Computed values

MoReSe$_{4}$ (Cm, No. 8), 2D sheet, 1-layer-thick film by PBE+D3(BJ) -> cleavage energy 0.59 J m-2
SnCu, (10-10) film, about 7 Å thick by GGA-PBEsol -> work function φ 4.27 eV
SiSn (Pmma, No. 51), antimony on the tin site, 1 in every 16 substituted by RPBE -> density of electronic states g(E) within roughly 0.4 eV on either side of the Fermi level 0.154 states/eV per atom
CaPbHf$_{2}$O$_{6}$ (Pmm2, No. 25) by r²SCAN (remark: doubtful: it includes the strain energy of another functional's geometry) -> E$_{f}$ -3.24 eV/atom
WNb$_{3}$ (Pmmm, No. 47), tantalum on the niobium site (site 1 of 3), biaxial ε$_{∥}$ = -0.8% in (100) ({110} in cubic indices), 16.7% Ta by GGA-PBEsol -> cell parameter a 3.211 Å, b-axis lattice constant 4.538 Å, lattice parameter c 4.623 Å, average nearest-neighbor distance at the 8-coordinate dopant site 2.797 Å, relative variation of the volume per atom -0.068 %
Ta$_{3}$Nb$_{2}$C$_{5}$ (C2/m, No. 12), neutral carbon vacancy defect (site 1 of 3), 30-site supercell by DFT-LDA -> density of electronic states g(E) within roughly 0.4 eV on either side of the Fermi level 0.348 states/eV per atom
AlInGa2Zn2O8 (C2/m) by r2SCAN+D4 (remark: doubtful) -> direction-averaged hole mass m$_{h}$ (harmonic mean) 2.413 mₑ
Bi$_{3}$SbTe$_{6}$ (P1, No. 1) by HSE06@PBE -> calculated largest eigenvalue gap in the neighborhood of the Fermi level 0.738 eV, calculated occupied-unoccupied gap 0.738 eV
GaAlSbAs (R3m, No. 160), (11-20) face, 4.2 Å slab by GGA-PBEsol -> electron affinity χ 3.76 eV
BaFe$_{2}$S$_{4}$ (I4/m, No. 87), (100) face, 10.9 Å slab by PET-OMat-S (machine-learned potential) -> E$_{surf}$ 0.18 J m-2
Sn5ZnO6 (Pm) by SevenNet-l3i5+D3(BJ) (machine-learned potential) -> VRH shear modulus G 20.02 GPa, E$_{Hill}$ 49.98 GPa, Poisson's ratio from the Hill-averaged bulk and shear moduli 0.248
HgZnSe$_{2}$ (R3m, No. 160), (11-20) face, 10.4 Å slab by GGA-PBEsol -> IP 5.47 eV
Hf2Zr2S5Se3 (Cm), sheet, 1 layer by DFT-LDA -> electron effective mass m* 0.34 mₑ
CoNiSi2 (Pmn21), (010) surface, 15.5 Å film by r²SCAN -> E$_{surf}$ 2.85 J m-2
Hf$_{3}$S$_{4}$Se$_{2}$, neutral selenium-on-sulfur antisite (site 2 of 4) in a sheet, 27-site supercell by GGA-PBE -> electron affinity χ 5.01 eV
WSiGe (P3$_{2}$12, No. 153), (0001) face, 11.1 Å slab by GGA-PBEsol -> average nearest-neighbour interatomic distance 2.506 Å, slab thickness between the outermost nuclei 9.355 Å, shortest interatomic distance d$_{min}$ 2.419 Å
In$_{2}$Ga$_{2}$S$_{2}$TeSe (P31m, No. 157) by PBE0 -> calculated largest eigenvalue gap in the neighborhood of the Fermi level 1.431 eV, calculated occupied-unoccupied gap 1.431 eV
Al$_{4}$P$_{2}$AsSb (Cm, No. 8), (010) face, 8.1 Å slab by GGA-PBE -> IP 5.34 eV
Hf2PtCu (P4/mmm) by RPBE (remark: doubtful: it includes the strain energy of another functional's geometry) -> E$_{f}$ -0.56 eV/atom
TiPtSe2STe, sheet by GGA-PBE -> E$_{f}$ -0.69 eV/atom
Ge5SiN8 (I-4), neutral N vacancy (next to 3 Ge), 28-atom cell, from the pure elements by GGA-PBEsol -> formation enthalpy 2.54 eV
Zr2AlN (P63/mmc), (10-10) surface, 8.5 Å film by GGA-PBE -> work function φ 3.88 eV
AgIn (P-6m2, No. 187), (11-20) face, 9.5 Å slab by PET-MAD-S 1.6 (machine-learned potential) -> E$_{surf}$ 0.52 J m-2
Zr3STe5 (P3m1) by PBE+D3(BJ) -> cell parameter a 3.834 Å, lattice parameter c 19.32 Å
Li2ZrN2 (P-3m1), (10-11) surface, 5.0 Å film by r²SCAN (remark: doubtful: it includes the strain energy of another functional's geometry) -> E$_{surf}$ 1.42 J m-2
Na$_{3}$InCo$_{2}$O$_{6}$ (C2/m, No. 12) by LDA+U (remark: doubtful: it includes the strain energy of another functional's geometry) -> mixing enthalpy with respect to R-3m NaCoO$_{2}$ and R-3m NaInO$_{2}$ 61.69 meV per atom
rutile TiO2 (P42/mnm), (110) surface, 13.0 Å film by SevenNet-0+D3(BJ) (machine-learned potential) -> E$_{surf}$ 0.76 J m-2; vs experiment: TiO2 (rutile, P42/mnm): mean surface energy = 2.2 J/m² (calorimetry)
W$_{2}$MoS$_{3}$Se$_{3}$ (Cm, No. 8) by DFT-LDA -> calculated minimum direct band gap 1.493 eV
Pt$_{3}$S$_{2}$Se$_{4}$ (Cm, No. 8), (010) face, 3.7 Å slab by GGA-PBE -> IP 4.62 eV
rutile-type PdF$_{2}$, (001) face, 8.7 Å slab by GGA-PBEsol -> E$_{surf}$ 0.60 J m-2
GaAl$_{4}$As$_{4}$Sb (Cm, No. 8) by GGA-PBE -> cell parameter a 7.149 Å, b-axis lattice constant 4.129 Å, lattice parameter c 17.03 Å
B1 InN, (001) face, 11.6 Å slab by GGA-PBE (remark: doubtful) -> density of electronic states g(E) within roughly 0.2 eV on either side of the Fermi level 0.062 states/eV per atom